Relaxed structures from a DFT study of these cases:
- an N vacancy with added 2 F near the interface of HfO2 on GaN(0001)
- an N vacancy near the interface of HfO2 on GaN(0001)

They can include metastable forms and reference structures, such as a clean host or a free molecule. Learned potentials proposed many of the starting structures, and made any amorphous part.

A periodic cell (F2Ga75H4Hf36N74O73, net moment 1 μB), relaxed in r2SCAN:
264
Lattice="11.4785 0 0 -0.4415 11.47 0 0.3635 -0.1144 23.3649" pbc="T T T"
N 6.709 0.397 0.084
N 8.936 2.576 0.06
N 5.776 3.335 0.071
N 2.561 3.951 0.104
N 10.97 4.707 0.14
N 4.894 6.349 0.096
N 1.827 7.007 0.121
N 10.242 7.86 0.098
N 0.991 10.23 0.11
N 0.556 1.554 0.169
N 6.99 8.616 0.21
N 4.16 9.322 0.215
N 8.003 5.616 0.261
N 9.319 10.902 0.328
N 3.662 0.946 0.364
Ga 4.369 4.537 0.704
Ga 0.55 8.409 0.699
Ga 8.804 9.057 0.724
Ga 8.473 0.82 0.777
Ga 10.722 2.884 0.793
Ga 7.541 3.764 0.77
Ga 1.256 5.243 0.783
Ga 9.828 6.093 0.816
Ga 5.832 10.059 0.845
Ga 2.79 10.565 0.766
Ga 5.384 1.593 0.878
Ga 2.236 2.171 0.874
Ga 6.621 6.838 0.935
Ga 3.552 7.575 0.872
Ga -0.347 11.354 0.984
N 8.458 0.734 2.746
N 7.567 3.79 2.744
N 4.441 4.546 2.703
N 1.349 5.289 2.749
N 0.505 8.364 2.703
N 8.871 9.109 2.725
N 5.369 1.512 2.808
N 2.259 2.222 2.812
N 10.666 2.969 2.766
N 9.764 6.079 2.769
N 6.654 6.83 2.842
N 3.569 7.589 2.805
N 5.815 9.948 2.801
N 2.72 10.635 2.76
N -0.384 11.383 2.881
Ga 6.703 0.245 3.429
Ga 3.597 0.947 3.405
Ga 0.495 1.718 3.449
Ga 8.891 2.507 3.398
Ga 5.789 3.308 3.389
Ga 2.692 4.023 3.375
Ga 11.067 4.77 3.382
Ga 8.009 5.562 3.421
Ga 4.878 6.304 3.419
Ga 1.788 7.076 3.387
Ga 10.215 7.869 3.378
Ga 7.12 8.637 3.411
Ga 4.047 9.387 3.401
Ga 0.973 10.109 3.425
Ga 9.298 10.886 3.409
N 5.794 3.283 5.346
N 2.706 4.02 5.331
N 11.063 4.78 5.342
N 6.69 0.21 5.372
N 3.592 0.953 5.358
N 0.489 1.726 5.39
N 8.882 2.496 5.361
N 7.998 5.567 5.374
N 4.898 6.325 5.37
N 1.801 7.075 5.357
N 10.206 7.859 5.352
N 7.12 8.62 5.371
N 4.033 9.372 5.364
N 0.943 10.124 5.383
N 9.314 10.898 5.364
Ga 1.359 5.271 5.942
Ga 8.451 0.709 6.009
Ga 5.361 1.485 5.968
Ga 2.266 2.234 5.974
Ga 10.643 3.004 6.012
Ga 7.564 3.779 5.991
Ga 4.461 4.543 5.985
Ga 9.768 6.077 5.999
Ga 6.666 6.842 6.008
Ga 3.57 7.596 5.993
Ga 0.483 8.347 6.017
Ga 8.881 9.123 6.022
Ga 5.795 9.893 6
Ga 2.71 10.641 6.003
Ga 11.083 11.404 5.997
N 5.371 1.474 7.911
N 2.27 2.229 7.92
N 7.571 3.779 7.944
N 4.47 4.55 7.932
N 1.348 5.225 7.889
N 8.452 0.694 7.962
N 10.646 2.997 7.976
N 9.764 6.08 7.963
N 6.658 6.851 7.976
N 3.553 7.593 7.973
N 0.486 8.334 7.996
N 8.882 9.133 7.983
N 5.783 9.888 7.952
N 2.699 10.64 7.957
N 11.085 11.413 7.952
Ga 3.607 0.969 8.538
Ga 5.791 3.258 8.535
Ga 2.714 4.007 8.545
Ga 1.788 6.994 8.519
Ga 6.678 0.196 8.582
Ga 0.518 1.72 8.582
Ga 8.873 2.476 8.573
Ga 11.067 4.795 8.607
Ga 7.996 5.574 8.586
Ga 4.886 6.329 8.599
Ga 7.111 8.644 8.629
Ga 4.027 9.382 8.606
Ga 0.927 10.144 8.59
Ga 9.341 10.908 8.645
Ga 10.184 7.854 8.65
N 6.699 0.218 10.529
N 3.639 0.983 10.46
N 8.869 2.468 10.544
N 5.799 3.263 10.46
N 2.768 3.993 10.485
N 7.987 5.581 10.538
N 0.9 10.235 10.527
N 0.553 1.767 10.556
N 11.053 4.792 10.581
N 4.87 6.349 10.576
N 10.135 7.892 10.604
N 7.086 8.681 10.585
N 4.059 9.455 10.566
N 9.361 10.938 10.618
F 1.937 7.685 10.777
Ga 2.364 2.23 11.134
Ga 10.641 2.999 11.06
Ga 7.539 3.778 11.052
Ga 6.697 6.883 11.149
Ga 2.689 10.711 11.116
Ga 8.428 0.68 11.183
Ga 5.385 1.499 11.152
Ga 4.507 4.519 11.159
Ga 1.411 5.181 11.155
Ga 11.553 0.029 11.282
Ga 9.728 6.101 11.349
Ga 3.799 7.741 11.321
Ga 0.253 8.628 11.306
Ga 8.82 9.171 11.343
Ga 5.789 9.984 11.291
F 0.267 6.583 12.24
O 10.608 2.834 12.927
O 7.531 3.663 12.915
O 2.229 5.285 12.924
H 8.848 9.235 12.896
O 2.522 11.055 12.892
O 5.383 1.31 12.955
O 2.517 2.376 13.016
O 4.877 4.26 12.971
O 6.391 6.933 12.977
O 0.335 0.143 13.147
O 8.315 0.633 13.111
O 9.138 6.189 13.11
O 3.409 7.905 13.123
O 0.664 8.808 13.089
O 5.654 9.95 13.146
Hf 8.835 2.49 13.923
Hf 1.49 7.051 13.87
Hf 0.717 1.982 14
Hf 6.532 5.134 14.082
Hf 3.941 0.873 14.164
Hf 5.167 8.066 14.24
Hf 3.431 4.423 14.38
Hf 1.265 10.257 14.414
O 4.76 6.075 14.648
O 11.43 6.005 14.746
Hf 6.904 11.116 14.658
Hf 9.432 6.205 15.046
O 6.841 9.037 14.989
O 8.899 4.14 15.069
O 1.897 0.863 15.189
O 1.519 3.466 15.193
O 3.129 10.5 15.195
O 10.472 1.891 15.385
O 2.423 5.968 15.424
O 5.596 0.441 15.546
O 7.781 1.737 15.549
O 4.007 2.565 15.468
O 1.456 8.303 15.505
O 7.436 6.386 15.602
O 6.05 4.134 15.761
O -0.149 10.2 15.836
O 8.565 10.752 15.88
O 4.311 8.43 16.148
O 9.7 7.966 16.248
Hf 0.712 4.968 16.353
Hf 10.715 0.215 16.694
Hf 6.006 2.268 16.7
Hf 7.847 8.867 16.677
Hf 9.353 3.161 16.927
O 9.968 5.259 16.879
Hf 4.233 10.458 16.878
Hf 2.527 2.239 17.039
Hf 2.975 7.19 16.996
O 6.269 10.212 17.14
Hf -0.002 8.622 17.199
O 4.655 5.894 17.306
O 2.44 4.376 17.368
Hf 6.678 5.501 17.427
O 0.695 6.613 17.549
O 0.85 1.222 17.564
O 7.523 3.482 17.606
O 11.401 3.613 17.614
O 3.547 0.549 17.718
O 6.895 7.543 17.928
O 2.037 8.936 17.886
O 9.8 1.461 18.064
O 4.441 2.872 18.1
O 10.635 10.236 18.217
O 6.092 0.931 18.337
O 8.207 9.61 18.684
Hf 3.829 4.778 18.797
O 8.421 5.831 18.823
Hf 10.402 5.653 18.871
O 4.44 9.852 18.853
O 3.071 6.761 19.062
O 10.389 7.686 19.142
Hf 11.537 2.284 19.199
Hf 6.387 10.604 19.182
O 2.164 2.719 19.321
O 5.866 4.901 19.26
Hf 4.316 1.202 19.623
O 10.066 3.741 19.631
Hf 7.935 7.622 19.72
Hf 2.859 8.967 19.722
Hf 9.643 10.518 19.97
O 11.404 0.598 20.331
O 8.351 0.212 20.444
O 2.348 10.753 20.366
O 6.445 8.954 20.454
O 5.702 0.102 20.747
O 5.542 2.55 20.684
O 1.358 5.137 20.68
O 1.336 7.926 20.834
O 3.894 4.736 20.959
O 9.032 8.788 21.032
O 10.07 5.917 21.079
O 3.996 7.938 21.126
Hf 6.148 4.455 21.164
O 6.909 6.487 21.177
O 11.685 2.886 21.289
O 7.924 3.459 21.272
Hf 10.83 7.864 21.307
O 11.165 9.895 21.255
O 2.956 1.512 21.353
Hf 2.153 3.371 21.417
Hf 2.614 6.466 21.398
Hf 7.076 1.379 21.518
Hf 1.439 -0.03 21.632
Hf 9.983 3.941 21.664
Hf 5.782 8.032 22.054
H 8.262 5.744 22.636
H 3.994 0.931 22.709
H 9.791 10.781 22.682

A periodic cell (F2Ga75H4Hf36N74O73, charge +1), relaxed in HSE06:
264
Lattice="11.4785 0 0 -0.4415 11.47 0 0.3635 -0.1144 23.3649" pbc="T T T"
N 6.72 0.425 0.081
N 8.93 2.602 0.08
N 5.76 3.401 0.077
N 2.561 4.001 0.149
N 4.876 6.401 0.148
N 10.267 7.868 0.089
N 0.994 10.26 0.123
N 0.578 1.61 0.165
N 10.963 4.726 0.174
N 1.847 7.04 0.223
N 7.012 8.633 0.214
N 4.167 9.349 0.22
N 3.651 0.995 0.325
N 8.007 5.634 0.267
N 9.332 10.934 0.318
Ga 4.362 4.581 0.74
Ga 0.55 8.441 0.724
Ga 8.836 9.076 0.709
Ga 8.482 0.846 0.794
Ga 5.38 1.637 0.848
Ga 10.715 2.913 0.813
Ga 7.533 3.789 0.781
Ga 1.24 5.268 0.837
Ga 9.827 6.115 0.83
Ga 5.846 10.084 0.843
Ga 2.795 10.608 0.756
Ga 2.242 2.214 0.907
Ga 3.563 7.629 0.944
Ga 6.64 6.856 0.958
Ga -0.335 11.405 0.972
N 4.429 4.571 2.73
N 0.501 8.394 2.725
N 8.875 9.136 2.713
N 2.722 10.676 2.748
N 8.457 0.757 2.753
N 5.361 1.539 2.786
N 2.257 2.253 2.837
N 10.662 2.993 2.79
N 7.556 3.809 2.754
N 1.339 5.315 2.794
N 9.759 6.098 2.783
N 5.822 9.975 2.792
N 6.658 6.853 2.854
N 3.57 7.624 2.859
N -0.386 11.42 2.87
Ga 6.697 0.276 3.419
Ga 3.597 0.98 3.416
Ga 8.884 2.53 3.408
Ga 5.779 3.327 3.395
Ga 2.683 4.052 3.407
Ga 11.059 4.792 3.411
Ga 8.005 5.578 3.432
Ga 4.886 6.322 3.428
Ga 1.779 7.103 3.411
Ga 10.205 7.891 3.374
Ga 7.126 8.666 3.406
Ga 4.051 9.435 3.396
Ga 0.971 10.149 3.411
Ga 9.303 10.908 3.405
Ga 0.491 1.743 3.468
N 10.183 7.871 5.341
N 4.033 9.416 5.346
N 6.68 0.238 5.362
N 3.579 0.98 5.374
N 0.482 1.746 5.412
N 8.867 2.515 5.372
N 5.773 3.298 5.351
N 2.684 4.046 5.367
N 11.059 4.798 5.377
N 7.988 5.573 5.383
N 4.906 6.325 5.366
N 1.793 7.099 5.394
N 7.114 8.638 5.367
N 0.934 10.156 5.365
N 9.312 10.912 5.362
Ga 3.605 7.629 5.929
Ga 8.444 0.72 6.001
Ga 5.352 1.505 5.979
Ga 2.255 2.26 6.005
Ga 10.627 3.016 6.023
Ga 7.537 3.787 6
Ga 4.446 4.554 6
Ga 1.344 5.289 5.984
Ga 9.75 6.094 6
Ga 6.663 6.857 6.003
Ga 0.446 8.392 5.973
Ga 8.873 9.14 6.021
Ga 5.794 9.92 5.984
Ga 2.695 10.661 5.998
Ga 11.077 11.421 6.006
N 5.353 1.487 7.923
N 4.429 4.553 7.948
N 3.611 7.619 7.88
N 0.434 8.366 7.943
N 5.781 9.905 7.93
N 8.444 0.689 7.95
N 2.252 2.271 7.963
N 10.625 3.003 7.987
N 7.521 3.774 7.958
N 1.332 5.303 7.988
N 9.731 6.085 7.96
N 6.644 6.855 7.968
N 8.88 9.132 7.984
N 2.674 10.637 7.95
N 11.081 11.414 7.966
Ga 1.823 7.12 8.255
Ga 3.588 0.965 8.524
Ga 6.669 0.205 8.572
Ga 0.497 1.719 8.592
Ga 8.836 2.472 8.558
Ga 5.735 3.27 8.58
Ga 2.689 4.052 8.62
Ga 11.013 4.803 8.609
Ga 7.964 5.567 8.572
Ga 4.876 6.321 8.583
Ga 7.101 8.654 8.601
Ga 4.031 9.395 8.571
Ga 0.906 10.131 8.61
Ga 9.331 10.908 8.648
Ga 10.165 7.843 8.66
F 2.115 7.442 10.134
N 3.609 0.94 10.435
N 6.673 0.195 10.511
N 8.78 2.425 10.514
N 5.687 3.268 10.526
N 7.907 5.547 10.52
N 7.082 8.671 10.546
N 4.044 9.416 10.535
N 0.524 1.714 10.562
N 2.677 4.069 10.598
N 10.892 4.736 10.575
N 4.837 6.301 10.556
N 10.125 7.806 10.635
N 0.891 10.067 10.561
N 9.353 10.909 10.622
Ga 10.549 2.905 11.042
Ga 7.465 3.74 11.036
Ga 5.351 1.46 11.145
Ga 2.349 2.201 11.096
Ga 6.638 6.884 11.073
Ga 2.667 10.661 11.098
Ga 8.401 0.638 11.186
Ga 3.744 7.687 11.214
Ga 1.15 4.975 11.277
Ga 9.6 6.049 11.338
Ga 8.822 9.136 11.325
Ga 5.776 9.955 11.253
Ga 11.121 11.402 11.302
Ga 4.447 4.527 11.357
Ga 0.311 8.386 11.359
O 0.994 6.628 12.015
O 5.418 1.281 12.941
O 2.593 2.044 12.931
O 10.461 2.598 12.875
O 7.47 3.653 12.898
F 1.058 4.064 12.915
O 6.397 6.969 12.901
H 8.82 9.188 12.885
O 2.618 10.85 12.897
O 3.42 7.715 13.042
O 8.286 0.594 13.111
O 9.005 6.104 13.141
O 5.682 9.935 13.113
O 0.381 0.112 13.152
O 4.685 4.48 13.221
O 0.541 8.784 13.167
Hf 0.786 2.062 13.85
Hf 8.765 2.459 13.93
Hf 1.545 7.129 13.895
Hf 6.829 5.301 14.028
Hf 3.952 0.813 14.098
Hf 5.173 8.144 14.196
Hf 1.226 10.296 14.403
O 0.045 5.942 14.639
Hf 6.947 11.054 14.66
O 5.186 6.274 14.859
O 8.844 4.166 15.025
O 6.868 8.982 14.977
O 1.911 0.859 15.142
Hf 9.568 6.24 15.065
Hf 4.103 4.558 15.221
O 3.102 10.503 15.225
O 1.466 3.247 15.31
O 2.555 5.948 15.281
O 10.404 1.912 15.405
O 5.649 0.32 15.548
O 1.456 8.316 15.525
O 7.764 1.681 15.567
O 4.163 2.428 15.559
O 6.086 4.119 15.692
O 7.622 6.403 15.704
O -0.118 10.228 15.886
O 8.571 10.685 15.914
O 4.274 8.412 16.126
Hf 0.793 4.874 16.248
O 9.773 7.958 16.256
Hf 10.683 0.222 16.672
Hf 6.059 2.136 16.731
Hf 7.829 8.734 16.695
O 10.072 5.244 16.778
Hf 2.52 2.083 16.928
Hf 9.391 3.166 16.889
Hf 4.245 10.395 16.87
Hf 2.933 7.167 17.006
O 2.608 4.23 17.118
O 4.577 5.632 17.145
Hf 0.047 8.623 17.223
O 6.294 10.082 17.163
Hf 6.684 5.452 17.435
O 0.857 6.543 17.407
O 0.85 1.236 17.612
O 7.532 3.468 17.565
O 11.417 3.705 17.677
O 3.534 0.437 17.755
O 2.068 8.885 17.924
O 9.817 1.51 18.047
O 6.806 7.459 17.983
O 4.41 2.728 18.174
O 10.631 10.234 18.207
O 6.143 0.833 18.312
O 8.49 5.846 18.708
O 8.245 9.46 18.687
Hf 3.746 4.612 18.828
Hf 10.461 5.604 18.807
O 4.468 9.835 18.875
O 3.129 6.652 18.995
O 10.718 7.619 19.091
Hf 11.534 2.318 19.22
O 5.803 4.857 19.231
Hf 6.441 10.488 19.177
O 2.033 3.157 19.382
Hf 4.376 1.027 19.636
O 10.052 3.754 19.639
Hf 7.899 7.522 19.779
Hf 2.914 8.887 19.754
Hf 9.7 10.444 19.957
O 11.453 0.566 20.312
O 8.411 0.128 20.41
O 2.463 10.685 20.437
O 6.491 8.89 20.493
O 5.795 0.01 20.744
O 5.582 2.44 20.698
O 1.479 7.912 20.927
O 3.882 4.675 20.986
O 1.292 5.238 21.03
O 10.008 5.929 21.006
O 9.128 8.662 20.95
O 4.075 7.863 21.099
O 2.89 1.531 21.175
Hf 6.12 4.35 21.151
O 6.881 6.403 21.207
O 11.221 9.834 21.22
O 11.605 2.866 21.304
O 7.925 3.404 21.264
Hf 10.941 7.779 21.272
Hf 7.154 1.306 21.486
Hf 2.063 3.388 21.489
Hf 1.475 -0.071 21.597
Hf 2.712 6.432 21.577
Hf 9.957 3.964 21.67
Hf 5.794 8.006 22.112
H 8.238 5.763 22.647
H 3.973 0.992 22.676
H 9.794 10.838 22.674

A periodic cell (F2Ga75H4Hf36N74O73, charge +1), relaxed in HSE06:
264
Lattice="11.4785 0 0 -0.4415 11.47 0 0.3635 -0.1144 23.3649" pbc="T T T"
N 6.722 0.423 0.083
N 8.93 2.6 0.079
N 5.764 3.395 0.075
N 4.879 6.398 0.147
N 10.268 7.866 0.094
N 0.996 10.258 0.123
N 0.581 1.609 0.163
N 2.564 3.998 0.15
N 10.965 4.724 0.175
N 1.849 7.039 0.215
N 7.012 8.631 0.214
N 4.168 9.347 0.219
N 3.654 0.993 0.324
N 8.008 5.632 0.268
N 9.334 10.932 0.322
Ga 4.366 4.578 0.737
Ga 0.553 8.439 0.723
Ga 8.836 9.075 0.711
Ga 8.483 0.845 0.795
Ga 10.716 2.912 0.812
Ga 7.535 3.788 0.782
Ga 1.244 5.268 0.834
Ga 9.829 6.112 0.832
Ga 5.848 10.081 0.841
Ga 2.797 10.606 0.755
Ga 5.383 1.634 0.85
Ga 2.245 2.212 0.907
Ga 3.564 7.625 0.939
Ga 6.642 6.855 0.957
Ga -0.332 11.403 0.974
N 4.436 4.57 2.728
N 0.506 8.393 2.725
N 8.88 9.135 2.716
N 2.726 10.676 2.748
N 8.462 0.759 2.755
N 5.365 1.539 2.788
N 2.261 2.252 2.837
N 10.667 2.993 2.789
N 7.562 3.81 2.755
N 1.345 5.315 2.792
N 9.765 6.098 2.785
N 5.826 9.976 2.792
N 6.665 6.852 2.854
N 3.576 7.623 2.856
N -0.381 11.42 2.872
Ga 6.702 0.277 3.42
Ga 3.602 0.979 3.416
Ga 8.89 2.532 3.409
Ga 5.786 3.328 3.396
Ga 2.689 4.052 3.405
Ga 11.065 4.792 3.41
Ga 8.012 5.578 3.435
Ga 4.892 6.322 3.425
Ga 1.786 7.103 3.411
Ga 10.211 7.891 3.377
Ga 7.13 8.665 3.405
Ga 4.056 9.435 3.394
Ga 0.976 10.147 3.412
Ga 9.307 10.909 3.405
Ga 0.495 1.744 3.469
N 10.192 7.872 5.346
N 4.039 9.42 5.343
N 6.688 0.242 5.364
N 3.586 0.982 5.373
N 0.488 1.748 5.413
N 8.878 2.519 5.375
N 5.784 3.3 5.353
N 2.694 4.046 5.364
N 11.068 4.8 5.377
N 8 5.575 5.387
N 4.916 6.326 5.363
N 1.803 7.1 5.394
N 7.119 8.64 5.365
N 0.941 10.155 5.368
N 9.317 10.916 5.362
Ga 3.616 7.631 5.926
Ga 8.452 0.726 6.003
Ga 5.358 1.508 5.979
Ga 2.262 2.261 6.003
Ga 10.637 3.021 6.027
Ga 7.549 3.79 6.005
Ga 4.455 4.557 5.998
Ga 1.355 5.289 5.98
Ga 9.763 6.093 6.009
Ga 6.673 6.858 6.003
Ga 0.456 8.39 5.979
Ga 8.879 9.142 6.018
Ga 5.8 9.924 5.982
Ga 2.701 10.663 5.998
Ga 11.082 11.422 6.003
N 5.357 1.493 7.924
N 4.443 4.558 7.946
N 3.628 7.626 7.875
N 5.786 9.913 7.929
N 8.452 0.701 7.955
N 2.257 2.271 7.96
N 10.64 3.014 7.996
N 7.538 3.778 7.965
N 1.35 5.301 7.978
N 9.753 6.084 7.973
N 6.66 6.857 7.967
N 0.448 8.361 7.956
N 8.883 9.138 7.977
N 2.679 10.644 7.952
N 11.086 11.413 7.963
Ga 1.843 7.116 8.254
Ga 3.59 0.972 8.529
Ga 6.675 0.212 8.568
Ga 0.503 1.717 8.588
Ga 8.856 2.481 8.569
Ga 5.751 3.276 8.576
Ga 2.703 4.048 8.614
Ga 11.047 4.81 8.628
Ga 7.982 5.573 8.581
Ga 4.892 6.324 8.586
Ga 7.105 8.658 8.597
Ga 4.037 9.401 8.567
Ga 0.912 10.132 8.606
Ga 9.335 10.911 8.643
Ga 10.165 7.853 8.665
F 2.211 7.258 10.133
N 3.601 0.955 10.444
N 6.677 0.209 10.51
N 8.823 2.443 10.537
N 5.716 3.274 10.518
N 7.941 5.555 10.529
N 7.062 8.683 10.541
N 4.034 9.424 10.534
N 0.523 1.702 10.557
N 2.698 4.068 10.588
N 10.972 4.75 10.617
N 4.876 6.3 10.559
N 10.075 7.845 10.627
N 0.891 10.072 10.557
N 9.35 10.917 10.614
Ga 7.49 3.751 11.038
Ga 5.351 1.475 11.13
Ga 2.33 2.21 11.106
Ga 10.598 2.929 11.052
Ga 6.664 6.891 11.084
Ga 2.662 10.669 11.1
Ga 8.408 0.653 11.173
Ga 3.776 7.687 11.209
Ga 5.769 9.969 11.248
Ga 1.254 5.093 11.278
Ga 8.789 9.156 11.322
Ga 11.116 11.401 11.299
Ga 4.475 4.529 11.357
Ga 9.64 6.07 11.352
Ga 0.24 8.45 11.384
O 0.828 6.74 11.938
O 5.375 1.31 12.928
O 10.607 2.776 12.922
O 7.522 3.658 12.896
O 6.391 7.003 12.912
H 8.78 9.228 12.883
O 2.565 10.907 12.892
O 2.468 2.13 12.95
O 3.402 7.73 13.025
O 8.323 0.625 13.099
F 2.01 4.978 13.074
O 9.011 6.117 13.141
O 5.68 9.966 13.108
O 0.335 0.039 13.167
O 4.838 4.468 13.208
O 0.543 8.761 13.201
Hf 1.534 7.02 13.834
Hf 8.826 2.481 13.912
Hf 0.736 1.907 13.953
Hf 6.772 5.296 13.998
Hf 3.948 0.81 14.106
Hf 5.141 8.169 14.203
Hf 1.271 10.201 14.435
O 0.011 5.904 14.643
Hf 6.965 11.071 14.643
O 5.123 6.29 14.837
O 8.873 4.143 15.039
O 6.841 9.002 14.98
Hf 9.539 6.222 15.069
O 1.955 0.792 15.188
Hf 4.064 4.568 15.194
O 3.188 10.439 15.167
O 1.435 3.246 15.263
O 10.423 1.846 15.39
O 2.53 5.956 15.364
O 5.663 0.343 15.534
O 7.783 1.708 15.542
O 4.144 2.433 15.542
O 1.475 8.261 15.513
O 6.056 4.13 15.693
O 7.584 6.392 15.689
O -0.098 10.204 15.896
O 8.568 10.678 15.905
Hf 0.782 4.859 16.249
O 4.293 8.407 16.174
O 9.75 7.947 16.256
Hf 10.678 0.177 16.703
Hf 6.056 2.15 16.715
Hf 7.812 8.727 16.69
O 10.04 5.233 16.799
Hf 2.521 2.067 16.933
Hf 9.378 3.145 16.89
Hf 4.278 10.402 16.871
Hf 2.923 7.18 17.006
O 2.591 4.19 17.115
O 4.556 5.618 17.138
Hf 0.032 8.588 17.226
O 6.304 10.093 17.172
Hf 6.67 5.451 17.43
O 0.804 6.518 17.446
O 0.849 1.217 17.613
O 7.522 3.465 17.56
O 11.4 3.662 17.645
O 3.534 0.422 17.74
O 2.032 8.876 17.937
O 9.806 1.486 18.047
O 6.8 7.458 17.98
O 4.399 2.713 18.169
O 10.627 10.211 18.215
O 6.133 0.83 18.296
O 8.471 5.837 18.719
O 8.243 9.458 18.688
Hf 3.729 4.606 18.818
Hf 10.451 5.609 18.8
O 4.463 9.837 18.874
O 3.114 6.64 19.003
O 10.663 7.625 19.1
Hf 11.533 2.312 19.216
O 5.788 4.85 19.223
Hf 6.443 10.489 19.187
O 2.017 3.156 19.383
Hf 4.379 1.024 19.63
O 10.059 3.755 19.632
Hf 7.909 7.522 19.775
Hf 2.905 8.89 19.753
Hf 9.695 10.438 19.968
O 11.451 0.558 20.307
O 8.408 0.129 20.415
O 2.46 10.686 20.438
O 6.489 8.887 20.489
O 5.796 0.013 20.742
O 5.582 2.438 20.692
O 1.464 7.907 20.916
O 3.874 4.67 20.982
O 1.281 5.23 21.038
O 9.999 5.929 21.014
O 9.116 8.668 20.971
Hf 6.116 4.353 21.14
O 4.067 7.869 21.1
O 2.89 1.532 21.17
O 6.876 6.401 21.2
O 11.218 9.833 21.228
O 11.598 2.855 21.304
O 7.924 3.404 21.258
Hf 10.929 7.778 21.281
Hf 7.154 1.313 21.491
Hf 2.057 3.383 21.493
Hf 1.472 -0.069 21.598
Hf 2.706 6.429 21.561
Hf 9.957 3.963 21.666
Hf 5.793 8.002 22.107
H 8.243 5.759 22.647
H 3.977 0.991 22.675
H 9.797 10.835 22.678
